Computed values

Crystal; Symmetry; Theory; Average volume per atom [Å³/atom]
Al6Fe; #63; EAM (force field); 16.9